DFT results

[r2SCAN meta-GGA] tetragonal AcPtAl2Ge in No. 107: actinium 6d occupation number per atom = 2.3, occupied Ac 6d band centre relative to E_F = -3.03 eV, actinium 5f occupation number per atom = 0.5, occupied Ac 5f band centre relative to E_F = -3.25 eV, platinum 5d occupation number per atom = 9.0, occupied Pt 5d band centre relative to E_F = -4.09 eV
[r2SCAN meta-GGA] hexagonal ZrCo6Ge6 in No. 191: germanium 4p occupation number per atom = 2.9, occupied Ge 4p band centre relative to E_F = -4.31 eV
[r²SCAN+rVV10] Sr6PdPt in Amm2: palladium 4d occupation number per atom = 9.7, occupied Pd 4d band centre relative to E_F = -2.83 eV, platinum 5d occupation number per atom = 9.6, occupied Pt 5d band centre relative to E_F = -2.92 eV
[r2SCAN meta-GGA] orthorhombic HfNi5Pt6 in No. 65: hafnium 5d occupation number per atom = 3.0, occupied Hf 5d band centre relative to E_F = -3.76 eV, nickel 3d occupation number per atom = 8.7, occupied Ni 3d band centre relative to E_F = -1.96 eV, platinum 5d occupation number per atom = 9.0, occupied Pt 5d band centre relative to E_F = -3.77 eV
[r²SCAN+rVV10] trigonal Sn2Bi2Po5 in No. 164: tin 5s occupation number per atom = 1.9, occupied Sn 5s band centre relative to E_F = -6.52 eV, tin 5p occupation number per atom = 2.0, occupied Sn 5p band centre relative to E_F = -3.30 eV, bismuth 6s occupation number per atom = 2.0, occupied Bi 6s band centre relative to E_F = -11.14 eV
[r2SCAN meta-GGA] orthorhombic La2Rh2Ga in No. 71: gallium 4s occupation number per atom = 1.2, occupied Ga 4s band centre relative to E_F = -6.74 eV, gallium 4p occupation number per atom = 2.0, occupied Ga 4p band centre relative to E_F = -2.46 eV
[r2SCAN meta-GGA] hexagonal V4AuC3 in No. 194: vanadium 3d occupation number per atom = 3.8, occupied V 3d band centre relative to E_F = -3.09 eV, gold 5d occupation number per atom = 9.6, occupied Au 5d band centre relative to E_F = -4.95 eV, carbon 2p occupation number per atom = 3.3, occupied C 2p band centre relative to E_F = -4.54 eV
[r²SCAN+rVV10] RbAgThSe3 in Cmcm: rubidium 4p occupation number per atom = 6.0, normalized first moment of the occupied Rb 4p projected density of states about the VBM = -10.38 eV, silver 4d occupation number per atom = 9.8, normalized first moment of the occupied Ag 4d projected density of states about the VBM = -3.55 eV, thorium 6d occupation number per atom = 2.3, thorium 5f occupation number per atom = 0.7
[r2SCAN meta-GGA] orthorhombic Y2AgGe in No. 38: germanium 4p occupation number per atom = 3.4, occupied Ge 4p band centre relative to E_F = -2.13 eV
[r²SCAN+rVV10] C2H10MgN8O4 in P21/c: carbon 2p occupation number per atom = 2.6, normalized first moment of the occupied C 2p projected density of states about the VBM = -4.33 eV, oxygen 2p occupation number per atom = 5.1, normalized first moment of the occupied O 2p projected density of states about the VBM = -3.06 eV, nitrogen 2p occupation number per atom = 3.4, normalized first moment of the occupied N 2p projected density of states about the VBM = -3.00 eV
[r2SCAN meta-GGA] Ti5Cu2Ga5 in C2/m: gallium 4p occupation number per atom = 2.6, occupied Ga 4p band centre relative to E_F = -3.06 eV
[r²SCAN+rVV10] tetragonal CaLa2MgN in No. 123: lanthanum 5d occupation number per atom = 2.3, occupied La 5d band centre relative to E_F = -1.33 eV, lanthanum 4f occupation number per atom = 0.2, occupied La 4f band centre relative to E_F = -1.60 eV, nitrogen 2p occupation number per atom = 4.2, occupied N 2p band centre relative to E_F = -2.69 eV
[r²SCAN+rVV10] triclinic C2H8Ag2ClN5O3S2 in No. 2: chlorine 3p occupation number per atom = 5.6, normalized first moment of the occupied Cl 3p projected density of states about the VBM = -2.39 eV
[r2SCAN meta-GGA] Hf2PdCu3Al2 in P3m1: hafnium 5d occupation number per atom = 3.1, occupied Hf 5d band centre relative to E_F = -2.60 eV, palladium 4d occupation number per atom = 9.2, occupied Pd 4d band centre relative to E_F = -4.21 eV, copper 3d occupation number per atom = 9.6, occupied Cu 3d band centre relative to E_F = -3.78 eV
[r2SCAN meta-GGA] orthorhombic La3Pd2Sn7 in No. 65: tin 5s occupation number per atom = 1.4, occupied Sn 5s band centre relative to E_F = -7.40 eV, tin 5p occupation number per atom = 2.6, occupied Sn 5p band centre relative to E_F = -2.76 eV
[r2SCAN meta-GGA] orthorhombic Ho2Rh3Ge5 in No. 72: germanium 4p occupation number per atom = 2.7, occupied Ge 4p band centre relative to E_F = -3.77 eV
[r²SCAN+U+rVV10] monoclinic Mn4SiO4(TeO3)Br2 in No. 11: manganese 3d occupation number per atom = 5.2, normalized first moment of the occupied Mn 3d projected density of states about the VBM = -2.50 eV, silicon 3p occupation number per atom = 0.9, normalized first moment of the occupied Si 3p projected density of states about the VBM = -5.31 eV, oxygen 2p occupation number per atom = 5.2, normalized first moment of the occupied O 2p projected density of states about the VBM = -3.94 eV
[r2SCAN meta-GGA] rhombohedral Ba4SrCa2 in No. 166: barium 5p occupation number per atom = 6.0, occupied Ba 5p band centre relative to E_F = -14.61 eV
[r2SCAN meta-GGA] orthorhombic RhPt5Sn2 in No. 55: rhodium 4d occupation number per atom = 8.4, occupied Rh 4d band centre relative to E_F = -2.33 eV, platinum 5d occupation number per atom = 9.0, occupied Pt 5d band centre relative to E_F = -3.45 eV, tin 5s occupation number per atom = 1.4, occupied Sn 5s band centre relative to E_F = -8.05 eV
[r²SCAN+U] triclinic CoNb3(PO4)6 in No. 1: oxygen 2p occupation number per atom = 5.0, normalized first moment of the occupied O 2p projected density of states about the VBM = -2.96 eV
[r²SCAN+rVV10] monoclinic IrBrCl3 in No. 9: iridium 5d occupation number per atom = 7.2, occupied Ir 5d band centre relative to E_F = -3.22 eV, bromine 4p occupation number per atom = 5.1, occupied Br 4p band centre relative to E_F = -2.31 eV, chlorine 3p occupation number per atom = 5.2, occupied Cl 3p band centre relative to E_F = -3.48 eV
[r2SCAN meta-GGA] hexagonal YScPd4Al2 in No. 187: aluminum 3p occupation number per atom = 2.2, occupied Al 3p band centre relative to E_F = -3.02 eV
[r2SCAN meta-GGA] monoclinic Y2Mn4Cu3C3 in No. 15: yttrium 4d occupation number per atom = 2.2, occupied Y 4d band centre relative to E_F = -3.15 eV, manganese 3d occupation number per atom = 5.7, occupied Mn 3d band centre relative to E_F = -2.86 eV, copper 3d occupation number per atom = 9.7, occupied Cu 3d band centre relative to E_F = -3.02 eV
[r²SCAN+rVV10] monoclinic C4H2Cl2N2S in No. 14: carbon 2p occupation number per atom = 2.6, normalized first moment of the occupied C 2p projected density of states about the VBM = -5.76 eV, hydrogen 1s occupation number per atom = 0.7, normalized first moment of the occupied H 1s projected density of states about the VBM = -6.59 eV, nitrogen 2p occupation number per atom = 3.5, normalized first moment of the occupied N 2p projected density of states about the VBM = -4.46 eV